DFT results

ZrO2 (polar orthorhombic, No. 29) doped with Mg and W on 3.12% and 3.12% of the cation sites respectively, zero stress, one Zr30MgWO64 special quasirandom structure (SQS)
functional: hybrid DFT (HSE06)
remark: not checked against measurements
lattice parameter a: 5.268 angstrom
lattice constant b: 5.048 angstrom
unit-cell edge c: 5.078 angstrom

interstitial O in amorphous InGaZnO4 (cooled at 3 K/ps), at a site where it rests at charge 0 as a peroxide ion, with O bonded to Zn at 2.05 Å, In at 2.24 Å, In at 2.26 Å, and O bonded to In at 2.13 Å, In at 2.17 Å
functional: hybrid DFT (HSE06)
remark: a learned potential made the glass; not checked against measurements, and a related check on crystals missed; the RPA puts such levels lower in energy; one site in one model; includes a lasting rearrangement of the glass
(0/-2) charge transition level below the CBM: 0.94 eV

5-layer stack of GaSe in AbbA BccB AbbA BccB AbbA stacking, site order: bottom to top, uppercase = anion
functional: optB86b-vdW
remark: not checked against measurements
V_2 − V_1 (mean electrostatic potential at each layer's atoms, layers numbered from the bottom): -13.6 mV
V_3 − V_2 (mean electrostatic potential at each layer's atoms, layers numbered from the bottom): 26.2 mV
V_4 − V_3 (mean electrostatic potential at each layer's atoms, layers numbered from the bottom): -26.2 mV
V_5 − V_4 (mean electrostatic potential at each layer's atoms, layers numbered from the bottom): 13.6 mV

second transition state in the aqueous cleavage of the Si-H bond of Si(OSiH3)(SiH3)(OH)-H (a cluster model of silicon with oxygen) by F⁻, 3 further explicit waters, etchant at 1 mol/L, associative path; at this point: Si-H breaks and 2 H transfers
functional: B3LYP-D4/C-PCM
d(Si–H) for the bond to the leaving group: 2.239 angstrom
magnitude of the imaginary wavenumber: 1226 cm⁻¹

intermetallic CaCdSn in P-62m, relaxed using the r2SCAN functional
functional: hybrid DFT (HSE06)
remark: its Fermi surface is small, so slight doping could change this greatly
ρλ along the a axis at constant λ: 165 ×10⁻¹⁶ Ω m²
c-axis ρ₀λ figure of merit in the constant-mean-free-path approximation: 234 ×10⁻¹⁶ Ω m²
constant-mean-free-path ρλ (harmonic mean over the three principal axes): 183 ×10⁻¹⁶ Ω m²

AlN(10-10) with one NH2 on each surface Al atom and one H on each surface N atom
functional: r²SCAN ΔSCF on r²SCAN+rVV10 geometries
remark: its lab check passed, but had no case like this
bulk-like N 1s binding energy at about 6 Å depth (vacuum-level reference, calibrated using one measured line): 400.87 eV

gas-phase reaction V(tBu)4 → VH(tBu)3 + Me2C=CH2
functional: ωB97M(2)//PBE0-D3(BJ)
remark: not checked against measurements
ΔH‡ (298 K), one step: 121.8 kJ mol⁻¹

gaseous Hf(NH2)(NMe2)3, name: amidotris(dimethylamido)hafnium
functional: binary-encounter-Bethe (BEB) theory on Hartree-Fock orbitals with an ωB97M-V threshold
remark: not checked against measurements; Hartree-Fock's electronic state may differ from DFT's
total cross section for ionization by electron impact at 50 eV: 28.2 Å²
total cross section for ionization by electron impact at 70 eV: 30.1 Å²
total cross section for ionization by electron impact at 100 eV: 29.5 Å²
total cross section for ionization by electron impact at 200 eV: 23.6 Å²
total cross section for ionization by electron impact at 500 eV: 13.9 Å²
total cross section for ionization by electron impact at 1000 eV: 8.43 Å²

contact between two (110) faces of MoSi2 in the C11b structure separated by 2.8 chlorine atoms per square nanometre, sequence from the lowest layer up, close-packed atomic rows parallel to each other
functional: DFT (r2SCAN)
remark: an idealized interface
net Bader charge of the Cl normalized to interface area: -2.3 e/nm²

ionization of [Ga(C2H3O2)(H2O)5]²⁺ in water to H⁺ and the conjugate base [Ga(C2H3O2)(OH)(H2O)4]⁺, ligand, in any protonation state: acetate
functional: DLPNO-CCSD(T)/CBS//B3LYP-D4 plus ωB97M-V/SMD solvation with no outer waters and a literature proton hydration energy
remark: the same calculation in ωB97M-V/SMD missed its lab check; the method's mean absolute error on like measurements is 4.4 log units
pKa value at 25 °C: -0.8

4H-SiC in P63mc, interstitial Ir, net spin 1 μB at charge +2 and 0 μB at charge +1, in a metastable form at charge +1
functional: DD-r²SCAN
remark: one charge is never the lowest (negative U)
(+2/+1) charge transition level above the VBM: 1.76 eV
(+2/+1) charge transition level below the CBM: 1.75 eV

bixbyite Y2O3, vacancy on the yttrium sublattice (V(Y)), charge +1, spin 1, on the Y site with 6 O at a mean 2.28 Å, about C1 symmetry, nucleus: Y with 6 O at 2.21 to 2.33 Å, 2.28 Å from the atom with the most spin
functional: r²SCAN on HSE06 geometries
remark: the state is in doubt
Voronoi spin population of the atom: -0.012 electrons

monoclinic HfO2, interstitial tungsten (W(i)), charge +1, spin 1/2, about C1 symmetry, nucleus: Hf with 7 O at 2.07 to 2.31 Å and 1 W at 2.59 Å, 2.59 Å from the atom with the most spin
functional: hybrid DFT (HSE06)
remark: hardly checked against measurements for such a metal; the isotropic part lacks core polarization
¹⁷⁷Hf principal hyperfine coupling constant (smallest in magnitude): 2.32 MHz
intermediate-magnitude principal value of the ¹⁷⁷Hf hyperfine tensor: 2.77 MHz
largest-magnitude principal value of the ¹⁷⁷Hf hyperfine tensor: 6.19 MHz

the gas-phase reaction PH2(NHMe) → PH + MeNH2
functional: ωB97M(2)//PBE0-D3(BJ)
remark: not checked against measurements
ΔrH(298 K): 211.8 kJ mol⁻¹

HCl on F/H-terminated GaN(10-10) (one F atop every surface Ga, one H atop every surface N), 1.01 intact molecules per nm²
functional: ωB97M-V//r²SCAN+rVV10
remark: not checked against measurements; at best metastable, as a reacted form is lower in r2SCAN+rVV10
ΔE_ads (negative means binding): -0.48 eV

aqueous cleavage of the Si-O bond of Si(OH)-O at a corner of the cube Si8O12, whose other corners bear H (a cluster model of SiO2) by water, extra explicit H2O: 3, medium: pure water, mechanism: associative
functional: ωB97M-V/SMD//B3LYP-D4
remark: this method missed its lab check
ΔE‡_elec(gas) contribution to ΔG‡ (25 °C): 69.2 kJ mol⁻¹
ΔΔG‡_solv (continuum model, 25 °C): -23.5 kJ mol⁻¹
zero-point vibrational energy (ZPVE) contribution to the Gibbs energy of activation at 25 °C: 1.4 kJ mol⁻¹
thermal enthalpy correction to ΔG‡ (excluding ZPE) at 25 °C: -3.3 kJ mol⁻¹
−TΔS‡ at 25 °C: 54.1 kJ mol⁻¹